## AlGe₂Ni₂Si (space group P1)
SevenNet-l3i5 (machine-learned potential) results
transverse speed of sound in a polycrystal: 2.495 km/s
elastic Debye temperature: 345.2 K

## I₂O₂Sr₂Zn (space group I4/mmm), 2D form, 2 monolayers
HISS+SOC results
calculated band gap: 3.83 eV